Simulation summary

With hybrid DFT (HSE06), we obtain for a two-Si-coordinated N dangling bond with extra F near the interface of Si₃N₄ and the polar faces of Al₀.₂₅Ga₀.₇₅N (interface 1, a-Si₃N₄ on the metal face of Al₀.₂₅Ga₀.₇₅N(0001), 3.3 Å into the Si₃N₄) (remark: one site in one model; the passivant doesn't stay bonded at the defect; the defect moves or rebonds away from this site; this method missed its lab check) an isotropic hyperfine coupling constant A_iso of the 14N nucleus with the most spin density, charge state -1 of 22.0 MHz. With r2SCAN ΔSCF on r2SCAN+rVV10 geometries, we obtain for a surface Hf atom (bonded to 4 O and 2 F, and to N of the adsorbate; 0.9 Å below the adsorbate-free surface's top heavy atom) beside intact adsorbed SiMe3(NMe2) on fluorinated monoclinic HfO2(001), with 7.6 bridging F per nm² (coverage 0.95 per nm²) (remark: its lab check passed, but had no case like this; one of several forms of this termination; the surface is metastable, as it has a lower form; less sure for a transition metal in a compound) a Hf 4f7/2 chemical shift referenced to the substrate's own Hf 4f7/2 line of 0.09 eV, an initial-state component of the Hf 4f7/2 binding energy shift with respect to the substrate line of -0.06 eV and a ΔBE_final(Hf 4f7/2) vs. substrate peak of 0.15 eV. Calculations on outward diffusion of F at the Si/Ti-terminated TiSi(210) surface (axes b < c < a, the most weakly bound atom of an adsorbed layer of 5.1 F atoms/nm² (5 per cell), with the others left on the surface, from its most stable site 2.15 to 4.3 Å deep to that up to 2.15 Å deep) with rev-vdW-DF2 (remark: not checked against measurements) yield an overall energy barrier without zero-point correction of 0.88 eV, a ZPE correction to the activation energy of -0.02 eV and a pre-exponential factor at 300 °C of 7e+12 s⁻¹. Calculations on the gas-phase proton-transfer reaction HfH₃F + H₂ → HfH₄ + HF with collision-limit rate theory on PBE0-D3(BJ)//ωB97X-D3(BJ) (remark: the same calculation in ωB97M-V missed its lab check on rates; no saddle was found, and the real rate may be far lower) yield a log10 of the upper-bound bimolecular rate constant in cm³/(molecule·s) at 100 °C (high-pressure limit) of -42.0, a log10 of the upper-bound bimolecular rate constant in cm³/(molecule·s) at 200 °C (high-pressure limit) of -35.0, a log10 of the upper-bound bimolecular rate constant in cm³/(molecule·s) at 300 °C (high-pressure limit) of -30.4 and a log10 of the upper-bound bimolecular rate constant in cm³/(molecule·s) at 400 °C (high-pressure limit) of -27.2. Calculations on diffusion of the pair of substitutional Ag and a vacancy on Si sites along the (112)[1-10] symmetric tilt grain boundary in C11b WSi2 with DFT (r2SCAN) (remark: not checked against measurements) yield an Em along [111̄] of 3.13 eV. With r2SCAN-D4//ωB97X-D3(BJ), we obtain for gaseous Mo(OOH)I3 (remark: the singlet is spin-contaminated, so the true gap may be twice this) an ES − ET of 36.9 kJ/mol. With ωB97M-V with measured sublimation enthalpies, we obtain for the reaction WOCl4(g) + 2 H2(g) → W(s) + 1/2 O2(g) + 4 HCl(g) (remark: this method missed its lab check) an enthalpy change of the reaction at 298 K of 2.57 eV. Calculations on a V_O complex with 2 N replacing 2 neighboring O, near the a-HfO₂/a-InGaZn₄O₇ interface (0.6 angstroms inside the InGaZn₄O₇ (amorphous) from interface 1) with TASK (remark: one site in one model; shallow levels aren't counted; involves a charge at which two N have bonded as N2 or its anion; the defect moves or rebonds away from this site; includes a wider rearrangement of the stack; a more oxidized form may be more stable) yield a q(EF = E_VBM), a-InGaZn₄O₇ of 6 e. With HSE06 on r2SCAN+rVV10 geometries, we obtain for 6-layer WSe₂ stacked AbA BcB AbA BcB CaC AbA from bottom to top (sites labeled bottom to top, uppercase for anions and lowercase for cations) (remark: not checked against measurements) a theoretical band gap of 1.60 eV. With rev-vdW-DF2, we obtain for the reaction Ti(NH2)Cp2* → TiCp2* + NH2* on N/Ti-terminated TiN(100) (remark: this method missed its lab check) a reaction barrier measured from the adsorbed reactant of 1.64 eV. Calculations on oxygen-site nitrogen in zircon (ZrSiO₄) (N↑ − N↓ equivalent to 1 μB at q = +4 and 2 μB at q = +3) with DD-r2SCAN (remark: it has rearranged away from the named sites; the same atoms are lower as another defect; one charge is never the lowest (negative U)) yield a configuration coordinate displacement ΔQ for the +4/+3 transition of 9.64 amu^½ Å and a maximum atomic displacement between charge states +4 and +3 of 1.25 Å. With PBEsol on r2SCAN+rVV10 geometries, we obtain for perovskite-type SrZrO₃ with 2 Ta on the Zr sublattice and 1 vacancy on the Sr sublattice per 8 formula units (stress-free P1 cell, most stable ordering found, pseudocubic frame with a ≤ b ≤ c) (remark: not checked against measurements) a mean Born effective charge Z*aa of Ta of 7.29 e, a site-averaged b-axis Born effective charge of tantalum of 7.19 e, a mean Z*cc(Ta) of 7.26 e, a mean Born effective charge Z*aa of O of -2.86 e, a site-averaged b-axis Born effective charge of oxygen of -2.84 e and a mean Z*cc(O) of -2.90 e.